{"formula": "(0001)-oriented wurtzite ZnO between short-circuited nitrogen-terminated VN(111) electrodes", "case": "t_FE = 8 cation layers, B1-VN strained to the FE lattice, abrupt monodomain model, layer 1 at the interface P points away from", "xc": "r2SCAN+rVV10", "remark": "not checked against measurements; an electrode reconstructed", "cation–anion polar displacement along the film normal in cation plane 1 [angstrom]": 0.61, "cation–anion polar displacement along the film normal in cation plane 2 [angstrom]": 0.60, "cation–anion polar displacement along the film normal in cation plane 3 [angstrom]": 0.60, "cation–anion polar displacement along the film normal in cation plane 4 [angstrom]": 0.60, "cation–anion polar displacement along the film normal in cation plane 5 [angstrom]": 0.61, "cation–anion polar displacement along the film normal in cation plane 6 [angstrom]": 0.60}
{"formula": "Si(100)-(2×1), with one OH and one H on each dimer, and every OH on the same side of the row", "case": "C atom (in a molecule with no bond to the surface; bonded to H, C and N; C-C 1.37 Å, C-N 1.38 Å) of intact adsorbed imidazole, coverage 0.85 per nm²", "xc": "r2SCAN+rVV10", "remark": "the surface is metastable, as it has a lower form", "bonded C–H distance [angstrom]": 1.08, "vertical position with respect to the top non-H surface atom prior to adsorption [angstrom]": 2.5}
{"formula": "4H-silicon carbide", "case": "Niᵢ, 4H polytype, charge +1, 1 unpaired electron(s)", "xc": "HSE06", "remark": "rough, as its electronic state depends on the k-points", "distance between Ni and its nearest C neighbour [angstrom]": 1.91, "radial force constant of the shortest Ni–C pair [eV/Å²]": 10.1, "2nd to 3rd shortest Ni–C interatomic distance [angstrom]": 1.93, "bond-stretching force constant between nickel and each of its 2nd to 3rd closest carbon atoms [eV/Å²]": 11.3, "4th shortest Ni–C interatomic distance [angstrom]": 2.05, "spring constant along the line from nickel to the 4th closest carbon atom [eV/Å²]": 6.6}
{"formula": "a-InGaO (In:Ga = 3:1)", "case": "hydroxyl's O at an O vacancy holding two H (charge +2)", "xc": "r2SCAN", "remark": "such values missed their lab check; a learned potential made the glass; some sites include a lasting rearrangement of the glass", "mean magnitude of the ¹⁷O quadrupolar coupling constant C_Q over 8 sites [MHz]": 5.09, "¹⁷O NMR quadrupolar coupling magnitude abs(C_Q), lowest of 8 sites [MHz]": 3.59, "maximum magnitude of the ¹⁷O quadrupolar coupling constant C_Q over 8 sites [MHz]": 6.28, "site-to-site variation in the absolute ¹⁷O quadrupole coupling constant C_Q (1σ, 8 sites) [MHz]": 0.92, "mean absolute nuclear quadrupole coupling constant C_Q of oxygen-17 across the 4 sites bonded to 2 indium and 1 gallium neighbours [MHz]": 5.25, "¹⁷O quadrupole coupling constant magnitude C_Q averaged over the 3 sites where the ¹⁷O bonds to 3 In [MHz]": 4.79}
{"formula": "Al₃Pd₂", "sg": "P3̄m1, no. 164", "case": "freestanding (101̄0) thin film (t = 0.8 nm), 7-atomic-layer slab with two Al-terminated surfaces", "xc": "r2SCAN", "separation of atomic planes 1 and 2 from the top after relaxation [angstrom]": 1.192, "separation of atomic planes 2 and 3 from the top after relaxation [angstrom]": 1.212, "separation of atomic planes 3 and 4 from the top after relaxation [angstrom]": 1.199}
{"formula": "non-crystalline Ga₂O₃", "case": "O atom (bonded to 3 Ga at 1.88 to 1.95 Å), pristine structure from quench run 6", "xc": "HSE06 on r2SCAN geometries", "remark": "such values missed their lab check; a learned potential made the glass", "C_Q(¹⁷O) [MHz]": 5.82}
{"formula": "bare Ru(0001)", "case": "band of the wag of CH2 bonded to C and three Ru (2 modes per cell) at the reacting site after the step ZnEt* → Zn* + Et* (earlier: ZnEt2 dissociates at its bond to Et), 1.0 nm² cell", "xc": "r2SCAN+rVV10", "remark": "the product may have lower forms", "fraction of the band's vibrational character from the assigned motion [%]": 68}
{"formula": "loss of one O atom from adsorbed HCOOH to the Mo(321) surface, leaving CHOH* and O*, at a fluorine precoverage of 10.8 atoms per nm²", "case": "supercell area of 1.11 nm²", "xc": "harmonic transition-state theory on optB88-vdW//rev-vdW-DF2", "remark": "the same calculation in rev-vdW-DF2 missed its lab check on clean surfaces' barriers; any barrier to entering the layer is left out", "log10 γ (reaction probability per gas-phase collision with the surface, no blocking by the layer, 300 °C)": -2.0}
{"formula": "low-density amorphous structure of InGaZnO₄ at 4.75 grams per cubic centimetre", "case": "O atom (neighbours Ga at 1.82 Å (which has 4 O), Zn at 1.86 Å (3 O), Zn at 1.88 Å (3 O); 3.32 Å from the defect) at an O vacancy (charge 0; the missing O was bonded to 1 In, 1 Ga and 1 Zn; nearest metals In at 1.7 Å, Ga at 1.7 Å, Zn at 2.4 Å, Ga at 3.0 Å and Zn at 3.7 Å)", "xc": "r2SCAN with half a core hole", "remark": "such values missed their lab check; a learned potential made the glass", "E_onset(with defect) − E_onset(without defect) for the same atom's O K-edge absorption [eV]": 0.01, "centre-of-gravity shift of the O K-edge absorption spectrum with respect to the same atom in the defect-free cell [eV]": 0.07}
{"formula": "the second transition state in the aqueous cleavage of the Si-O bond of Si(C(CH3)3)(CH3)2-OSiH3 (a cluster model of a silylated oxide or low-k film) by OH⁻", "case": "3 further explicit waters, etchant at 1 mol/L, associative path; at this point: Si-O breaks", "xc": "ωB97M-V/SMD//B3LYP-D4", "WBI(Si–O_leaving)": 0.25, "partial charge on the central Si from IAO population analysis [e]": 1.47, "IAO-derived partial atomic charge on the O being displaced [e]": -1.05}
{"formula": "C on Ga's site with added H near the interface of Al2O3 on GaN(0001)", "case": "5.9 Å into the GaN from interface 1, the Ga face, (0001), of GaN against Al2O3", "xc": "HISS", "remark": "one site in one model; shallow levels aren't counted; the passivant doesn't stay bonded at the defect", "preferred charge state in the p-type limit (Fermi level at the GaN VBM) [e]": 2, "stable defect charge state at E_F = E_C of GaN [e]": 0.00}
{"formula": "ZB AlN containing 4.17% iron (cation basis)", "case": "zero stress, one Al₄₆Fe₂N₄₈ special quasirandom structure (SQS)", "xc": "r2SCAN", "remark": "not checked against measurements", "energy difference from the wurtzite phase, E − E_wurtzite [meV per formula unit]": 45.0}
{"formula": "C-type dysprosium oxide", "case": "Feᵢ", "xc": "r2SCAN", "nearest-neighbour Fe–O distance, charge state +5 [angstrom]": 1.88, "nearest-neighbour Fe–O distance, charge state +3 [angstrom]": 1.86, "nearest-neighbour Fe–O distance, charge state 0 [angstrom]": 2.30, "nearest-neighbour Fe–O distance, charge state -1 [angstrom]": 1.86}
{"formula": "gas-phase allyl–chloride exchange CpMo(CO)2(allyl) + TiCl₄ → CpMo(CO)2Cl + Ti(CH₂CHCH₂)Cl₃", "xc": "transition-state theory with Eckart tunneling on PBE0-D3(BJ)//ωB97X-D3(BJ)", "remark": "not checked against measurements", "common logarithm of the high-pressure limiting rate coefficient in cm³ molecule⁻¹ s⁻¹ at 100 °C": -36.3, "common logarithm of the high-pressure limiting rate coefficient in cm³ molecule⁻¹ s⁻¹ at 200 °C": -31.8, "common logarithm of the high-pressure limiting rate coefficient in cm³ molecule⁻¹ s⁻¹ at 300 °C": -28.9, "common logarithm of the high-pressure limiting rate coefficient in cm³ molecule⁻¹ s⁻¹ at 400 °C": -26.8}
{"formula": "(110) face of bare tantalum", "case": "ordered monolayer of the carboxylic acid C7H5F9O2 (R-COOH → RCOO* + ½ H2, R = 1H,1H,2H,2H-perfluorohexyl), molecules packed at 3.26 per nm², 1 to a cell", "xc": "optB88-vdW on rev-vdW-DF2 geometries", "remark": "this kind of calculation missed its lab check; such changes were mostly too negative; noisy by about 0.05 eV; a carboxylate has bent over, and binds through its carbon too", "work function change upon coating [eV]": 0.44}
{"formula": "Al_Ge point defect in unsupported puckered 2D GeS", "xc": "rev-vdW-DF2", "remark": "such values missed their lab check", "charge-state transition level (1−/0) referenced to the VBM [eV]": 1.31, "charge-state transition level (1−/0) under the CBM [eV]": 0.35, "(0/-1) charge transition level relative to the vacuum level [eV]": -3.85}
{"formula": "nitrided SiO₂ layer on the basal faces of 4H-SiC", "case": "O atom (bonded to 2 Si at 1.58 to 1.69 Å with an angle of 145°; 2.2 Å from the defect's centre; 0.9 Å into the amorphous SiO2 from the interface at the C face (000-1) of 4H-SiC) at interstitial H (charge -1; 0.2 Å into the amorphous SiO2 from the interface at the C face (000-1) of 4H-SiC) in a stack", "xc": "PBEsol ΔSCF on HSE06 geometries", "remark": "atoms' shifts narrowly missed their lab check; one small model of the interface; atoms move off their sites", "ΔBE (O 1s, same atom, with defect minus without) [eV]": -1.48, "O 1s chemical shift due to initial-state effects, relative to the same atom in the defect-free system [eV]": -1.68, "screening part of the defect-induced O 1s core-level shift (same atom, with vs. without the defect) [eV]": 0.20}
{"formula": "alpha-Al2O3", "sg": "R-3c", "case": "Mg on Al's site next to Mg on Al's site, charge 0, spin 1, about Ci symmetry, nucleus: Al with 6 O at 1.83 to 1.98 Å, 1.96 Å from the atom with the most spin, mean of 2 alike", "xc": "r2SCAN on HSE06 geometries", "remark": "the isotropic part lacks core polarization", "isotropic ²⁷Al HFCC [MHz]": -6.09, "²⁷Al dipolar hyperfine coupling b (A_∥ = a_iso + 2b) [MHz]": 0.36}
{"formula": "Ge(100)-(2×1), with one SH and one H on each dimer, and every SH on the same side of the row", "case": "band of the bend of SH bonded to Ge and Hf (the higher in wavenumber of 2 such; one mode per cell) at the reacting site after the step S-H* + HfCl4 → S-HfCl3* + HCl, 1.3 nm² cell", "xc": "PBEsol", "remark": "not checked against measurements; the product may have lower forms", "integrated IR absorption intensity per cell, polarised along the surface normal [km/mol]": 0.0}
{"formula": "AbC AbC-stacked ZrSSe/SnS₂ heterobilayer with ZrSSe on top, ordered Se-Zr-S from the bottom", "case": "site letters run upward, cations lowercase and anions uppercase, layers constrained to equal in-plane lattice constants", "xc": "r2SCAN+rVV10", "remark": "not checked against measurements", "VBM at Γ relative to the vacuum level above [eV]": -6.141, "projected weight of the highest-energy valence band state on layer 1 from the bottom [%]": 0.00, "projected weight of the highest-energy valence band state on layer 2 from the bottom [%]": 100, "M-point conduction-band minimum (CBM) measured from the upper-surface vacuum level [eV]": -5.288, "fraction of the CBM state localized on layer 1 from the bottom [%]": 36, "fraction of the CBM state localized on layer 2 from the bottom [%]": 64}
{"formula": "titanium nitride", "sg": "Fm3̄m, no. 225", "case": "gallium impurity atoms dissolved, Δμ_i ≤ 0 and vacancy E_f ≥ 0 as the only bounds on the rich limits, no limits from other compounds", "xc": "RPBE on r2SCAN geometries", "remark": "not checked against measurements", "Ti-rich equilibrium activation enthalpy of interstitial diffusion, with its most stable site as the zero of energy [eV]": 8.07, "N-rich equilibrium activation enthalpy of interstitial diffusion, with its most stable site as the zero of energy [eV]": 9.83}
{"formula": "a-InGaO (In:Ga = 1:1)", "case": "O atom (bonded to 2 In and 1 Ga; 3.61 Å from the defect) at interstitial H (charge +1; as a hydroxyl; nearest metals In at 2.5 Å, In at 2.6 Å, In at 2.7 Å, Ga at 2.8 Å and Ga at 2.8 Å)", "xc": "LAK on r2SCAN geometries", "remark": "such values missed their lab check; a learned potential made the glass; includes a lasting rearrangement of the glass", "C_Q(¹⁷O) [MHz]": 5.17}
{"formula": "fully dehydroxylated α-quartz SiO₂(0001) surface terminated by siloxane bridges", "case": "reaction GaMe3 → GaMe2* + Me* (dissociative adsorption), cell area 1.44 nm²", "xc": "transition-state theory on HSE06-D3(BJ)//r2SCAN+rVV10", "remark": "r2SCAN+rVV10 missed its lab check on barriers; may be largely strain", "log10 of the reaction rate per free site (s⁻¹) from the gas phase at 1 Torr and 100 °C": -36.5, "log10 of the reaction rate per free site (s⁻¹) from the gas phase at 1 Torr and 200 °C": -29.1, "log10 of the reaction rate per free site (s⁻¹) from the gas phase at 1 Torr and 300 °C": -24.3, "log10 of the reaction rate per free site (s⁻¹) from the gas phase at 1 Torr and 400 °C": -20.8, "log10(k/s⁻¹) from the adsorbed state at 100 °C": -30.5, "log10(k/s⁻¹) from the adsorbed state at 200 °C": -21.8}
{"formula": "amorphous In-Ga-Zn oxide (In:Ga:Zn = 2:1:2)", "case": "Zn atom (bonded to 4 O; 3.13 Å from the defect) at interstitial H (charge -1; as a hydroxyl; nearest metals In at 2.6 Å, In at 2.6 Å, Zn at 2.8 Å, In at 2.9 Å and Zn at 3.1 Å)", "xc": "LAK on r2SCAN geometries", "remark": "such values missed their lab check; a learned potential made the glass; it may ionize in a larger cell; metals trap two of the electrons, and in HSE06 such forms are almost never as stable as charge +1", "⁶⁷Zn quadrupole coupling constant (C_Q) [MHz]": -26.0}